{"compound": "a shorted capacitor of polar (Pca21) Hf0.5Zr0.5O2 (001) between W(110) electrodes", "system": "8 cation planes thick, ordered alloy, bcc W strained to fit the film, abrupt single-domain model, polarization counted from cubic fluorite, with Mo in place of all the outermost cations and 1 O added for each outermost cation at its top interface, polarized toward the top interface, planes counted from the interface that the polarization points away from", "method": "r2SCAN+rVV10", "remark": "not checked against measurements", "out-of-plane polar cation–anion displacement in cation layer 2 [angstrom]": 0.30, "out-of-plane polar cation–anion displacement in cation layer 3 [angstrom]": 0.31, "out-of-plane polar cation–anion displacement in cation layer 4 [angstrom]": 0.32, "out-of-plane polar cation–anion displacement in cation layer 5 [angstrom]": 0.32, "out-of-plane polar cation–anion displacement in cation layer 6 [angstrom]": 0.33, "out-of-plane polar cation–anion displacement in cation layer 7 [angstrom]": 0.34}